DFT (r2SCAN) run on Tl₂WCl₄Br₂ (#12) (remark: without LO-TO splitting) finished: highest zone-center phonon frequency = 341 cm-1
DFT (r2SCAN) run on Ga₅NAs₄ (#44), neutral missing gallium atom (next to 2 N), 30-atom cell, chemical potentials of the pure elements finished: formation energy = 2.57 eV
DFT-PBEsol run on intermetallic MnCo₂Pb (#225) finished: density of states within about 0.4 eV of the Fermi level = 0.524 states/eV per atom, spin polarisation near the Fermi level = 28.10 %, largest spin moment on one atom = 3.230 μB
r²SCAN+rVV10 run on intermetallic TaCo₆Al (#187), neutral missing cobalt atom (site 2 of 2), 24-atom host supercell finished: density of states within about 0.4 eV of the Fermi level = 0.834 states/eV per atom, spin polarisation near the Fermi level = -54.57 %, net spin moment of the cell = 20.38 μB, largest spin moment on one atom = 1.712 μB
DFT (r2SCAN) run on Sc8ZnCuSe2S4 (C2/m) finished: density of states within about 0.4 eV of the Fermi level = 0.504 states/eV per atom, energy of mixing from Sc4CuSeS2 and Sc4ZnSeS2 in the P2/m structure = 2.285 meV/atom
r²SCAN+rVV10 run on MoO₂Cl₂ (#9) finished: lattice constant a = 14.29 Å, lattice constant b = 3.928 Å, lattice constant c = 7.702 Å
DFT (LDA) run on hexagonal Gd₂O₃ finished: largest spin moment on one atom = 6.867 μB
HSE06+D3(BJ) run on TaSn3S6Se2 (Pm) finished: calculated band gap = 0.00 eV
DSH run on lanthanum yttrium lutetium oxide (La₃Y₂LuO₉) (#156), neutral missing oxygen atom (next to 6 La), 45-atom host supercell finished: calculated widest gap near the Fermi level = 3.820 eV, calculated gap between filled and empty levels = 2.471 eV
PET-MAD-S 1.6 (machine-learned potential) run on intermetallic Sr₂AuCu (#11) finished: volume = 28.8 Å³/atom
hybrid DFT (HSE06) run on AgGaBr₂I₂ (#1) finished: calculated widest gap near the Fermi level = 3.754 eV, calculated gap between filled and empty levels = 3.754 eV
DFT-PBEsol run on intermetallic Mg₃Ga₂Al, (010)-oriented film, ~7 Å thick ({001} of the parent tetragonal lattice) finished: work function = 3.62 eV
LC-ωPBE run on zinc mercury vanadium oxide (ZnHgV₂O₇) (#5) finished: calculated band gap = 8.74 eV
HSE12 run on Cs₂NbSeCl₅ (#107), (100)-oriented surface, thickness t = 7.3 Å finished: electron affinity = 3.85 eV
PBEsol+DMFT run on Ir2Si (Pnma), Ni substituting for Si, 1 in 8 finished: largest lasting moment of a d shell in the paramagnet = 0.216 μB, largest instantaneous moment of a d shell = 1.067 μB
hybrid DFT (HSE06) run on niobium vanadium nitride (Nb₃V₂N₅) (#187), substitutional oxygen on the nitrogen site (next to 3 Nb and 3 V), substitution level 1/20 finished: density of states within about 0.4 eV of the Fermi level = 0.082 states/eV per atom
DFT (r2SCAN) run on Pd₇InSb₂As₂ (#12), neutral antisite arsenic on the palladium sublattice (12-fold site), 48-atom host supercell finished: mean outward shift of the defect site's first shell of neighbours = 0.031 Å, largest shift of a host atom = 0.091 Å
DFT (r2SCAN) run on TiGeO₄ (#14), (001)-oriented surface, thickness t = 9.8 Å finished: surface energy = 1.31 J/m2
MS0 run on Y3Ru2Au (P4/mmm) finished: density of states within about 0.2 eV of the Fermi level = 0.515 states/eV per atom
MACE-MPA-0 (machine-learned potential) run on K₄NaLiB₂P₄ (#8) finished: transverse speed of sound in a polycrystal = 2.404 km/s, elastic Debye temperature = 271.6 K
hybrid DFT (HSE06) run on A15 V3Ge (Pm-3n), Mo substituting for V, 16.7% Mo finished: density of states within about 0.4 eV of the Fermi level = 0.717 states/eV per atom
SOGGA run on calcium tin cadmium oxide (CaSnCd₂O₄) (#25) (remark: doubtful: it relaxed to a cell whose proportions differ from the given one's by over 8%) finished: highest zone-centre vibration of the computed cell = 512.3 cm⁻¹
hybrid DFT (HSE06) run on Au2Sn (I4/mmm), (101) surface, 13.6 Å film (remark: doubtful: it includes the strain energy of another functional's geometry) finished: surface energy = 0.66 J/m2
DFT (r2SCAN) run on calcium indium silicide (Ca₅InSi₂) (#69), neutral missing calcium atom (7-fold site), 32-atom cell, chemical potentials of the pure elements finished: formation energy = 2.42 eV